First-principles data

Within DFT (r2SCAN), NbPd₅P in P4/mmm, No. 123 is found to have a volume of 15.3 Å³/atom.
The 193Ir Mössbauer spectrum of TiIrPdZn in I-4m2 was studied in DFT (r2SCAN), where its isomer shift against Ir metal (Ir) equals 0.53 mm/s.